NaInSeS [R3m] | a calculation of effective masses (r2SCAN on HSE06's structure, without spin-orbit coupling) | mean hole mass 1.65 mₑ | density-of-states mass of the electrons 0.88 mₑ | electron mass in the lightest direction 0.35 mₑ | electron mass in the heaviest direction 0.59 mₑ | electrons' distance to the next band at their edge 2.67 eV | density-of-states mass of the holes 6.09 mₑ
LiZn2BO4 [I-42m] | r2SCAN, averaged at 300 K | mean hole mass 2.33 mₑ
lithium indium oxide (LiInO2) [R-3m] | a calculation of effective masses (r2SCAN on HSE06's structure, without spin-orbit coupling) | mean hole mass 1.65 mₑ | density-of-states mass of the electrons 0.36 mₑ | electron mass in the lightest direction 0.34 mₑ | electron mass in the heaviest direction 0.42 mₑ | electrons' distance to the next band at their edge 3.32 eV | density-of-states mass of the holes 11.31 mₑ
MnAlSi [Fdd2] | r2SCAN+rVV10, averaged at 300 K | mean hole mass 1.39 mₑ
KMnSb [P4/nmm] | r2SCAN+rVV10, averaged at 300 K | mean hole mass 0.77 mₑ
TlCl [Pm-3m] | r2SCAN, averaged at 300 K | mean hole mass 0.502 mₑ [experiment: hole mass 0.98 m_e (CsCl structure, along perpendicular, polaron mass, X point)]
Li4Cu2SbAs [I-42d] | r2SCAN, averaged at 300 K | mean hole mass 0.26 mₑ
cubic spinel zinc thioaluminate | r2SCAN, averaged at 300 K | mean hole mass 0.75 mₑ
mercury(I) sulfate (Hg2SO4) [Pmma] | r2SCAN+D4, averaged at 300 K | mean hole mass 0.53 mₑ
LiMg2InS4 [P2/m] | r2SCAN, averaged at 300 K | mean hole mass 1.03 mₑ
Tl2CoFeO6 [R3] | r2SCAN+U, averaged at 300 K | mean hole mass 2.56 mₑ
P-gold(I) bromide | r2SCAN, averaged at 300 K | mean hole mass 0.66 mₑ
Zn3Te2I2 [Pmc21] | r2SCAN+D4, averaged at 300 K | mean hole mass 0.57 mₑ
thallium antimony sulfide (TlSbS2) [P21/c] | r2SCAN+rVV10, averaged at 300 K | mean hole mass 0.43 mₑ
bulk Janus 2H-molybdenum sulfide selenide | r2SCAN, averaged at 300 K | mean hole mass 0.95 mₑ
NaZn2GaO4 [I-42m] | r2SCAN, averaged at 300 K | mean hole mass 1.48 mₑ